First-principles data

Q: What does HSE06 give for P_{Al} in B3 AlSb?
A: The emission width at 300 K (electron capture at charge +1) is 0.21 eV.

Q: What does HSE06 give for Ba_{Sn} in rutile O2Sn?
A: The emission width at 300 K (hole capture at charge -2) is 0.49 eV.